First-principles data

Formula	Symmetry	System	Functional	Volume [Å³/atom]
triclinic Sc2W2BC2	No. 1	+1.6% biaxial strain in the (001) plane	r²SCAN	14
tetragonal Hf4NiGa	No. 124	-	SevenNet-0 (machine-learned potential)	19